N_O in amorphous In-Ga oxide (In:Ga = 1:1), original O-site coordination: 1 Ga + 2 In at 1.83, 2.09 and 2.10 Å, respectively
functional: DD-PBE0
remark: a learned potential made the glass; not checked against measurements, and a related check on crystals missed; a single hole may be bound too weakly; one site in one model; includes a lasting rearrangement of the glass
effective U of the defect: 1.62 eV